Simulation summary

[PBE0-D3(BJ)//ωB97X-D3(BJ)] gas-phase dissociative electron attachment e⁻ + AlMe(OiPr) → Al(OiPr) + CH3⁻ (remark: not checked against measurements): thermochemical threshold energy at 0 K = 1.54 eV
[rev-vdW-DF2] α-Al2O3(0001)-supported Mg_3 cluster (bare support), unreacted with the surface (remark: the same calculation in r2SCAN+rVV10 missed its lab check): energy of the heaped or upright form less the flat-lying form = 1.01 eV
[r²SCAN] cubic TiN (titanium nitride) (space group Fm-3m, cubic), in compression along [111], other stresses relaxed: transverse strain (along [1-10], at 0.8% compressive strain) = 0.2 %, transverse strain (along [1-10], at 2% compressive strain) = 0.5 %, transverse strain (along [1-10], at 4% compressive strain) = 1.1 %, transverse strain (along [1-10], at 6% compressive strain) = 1.7 %, transverse strain (along [1-10], at 8% compressive strain) = 2.3 %, transverse strain (along [1-10], at 10% compressive strain) = 2.9 %
[DD-PBE0 on HSE06 geometries] c-silicon, (Sn_Si–In_Si) defect complex, charge 0, spin 1/2, about C3v symmetry, nucleus: Si with 4 Si at 2.35 to 2.36 Å, 5.86 Å from the atom with the most spin, mean of 3 alike (remark: the isotropic part lacks core polarization): isotropic ²⁹Si hyperfine coupling a = -5.91 MHz, axial ²⁹Si hyperfine coupling b (A∥ = a + 2b) = -2.05 MHz
[GGA-PBEsol] B20 cobalt monosilicide, As_Si center (remark: a doubtful electronic state; not checked against measurements): isotropic principal value of the elastic dipole (positive if it expands the crystal) = 4.3 eV
[CCSD(T)//ωB97X-D3(BJ)] the gas-phase dissociative electron attachment e⁻ + As(O)H → AsO⁻ + H (remark: not checked against measurements): thermochemical threshold energy at 0 K = 1.26 eV
[r²SCAN+rVV10] polar orthorhombic (Pca21) HfO2, (101) film at -2% biaxial strain: mean Born effective charge of Hf = 5.20 e, mean Born effective charge of O = -2.60 e
[ωB97X-D3(BJ)] intermediate of the gas-phase reaction C6H5NH2 + SiCl(OSiH3)3 → HCl + Si(OSiH3)3(NHC6H5), singlet, whose only reacting bonds are the old H-N and the new Si-N; second reactant: a molecular model of a chloride; surface modeled: silica: Si-N distance (bond that the reaction forms) = 1.83 Å, Si-N Mayer bond order (bond that the reaction forms) = 0.88